DFT-PBEsol gives Ru$_3$ZrSi$_2$ in P-3m1 a V/N of 13.8 Å³ per atom.
DFT-PBEsol gives Ba4NiPt in P2/m a V/N of 41.1 Å³ per atom.
DFT-PBEsol predicts that AlO in Imm2 has a theoretical electronic band gap of 2.15 eV.
DFT-PBEsol predicts that W$_3$V$_2$C$_5$ in P-6m2 has a V/N of 9.8 Å³ per atom.
r2SCAN+D3(BJ) gives ScBiSb$_2$Se$_2$Te$_4$ in Pm (+1.5% (010) biaxial strain, out-of-plane dimension fixed) a theoretical direct band gap of 1.037 eV.
AM05 predicts that Mg2Mn2SeTe3 in P-4m2 (on the lattice of Mg2Zn2SeTe3) has a net magnetic moment μ of 1.25 μB per atom.
WC predicts that Ca$_2$TeCl$_2$ in P-3m1 has a V/N of 27.2 Å³ per atom.
LDA (VWN) predicts that Fe$_6$SiGe$_2$ in P-62m has an average DOS within approximately ±0.2 eV of the Fermi level of 0.738 states/eV per atom, a spin polarization ratio near the Fermi energy of -57.56 % and a largest atomic spin magnetic moment of 2.200 Bohr magnetons.